First-principles data

1. an O dangling bond (backed by two Hf) with added H near the interface of amorphous HfO2 on monolayer WSe2, 1.0 Å into the amorphous HfO2 from interface 2: HISS (remark: one site in one model; shallow levels aren't counted; a lower structure may be missing) stable charge across the gap of monolayer WSe2 0.00 e